calcium niobium platinum germanide Ca2NbPt3Ge4 in P-4m2, no. 115 by DFT (r2SCAN) -> optical reflectivity R at 450 nm 50 %, optical reflectivity R at 550 nm 56 %, optical reflectivity R at 633 nm 53 %, optical reflectivity R at 650 nm 54 %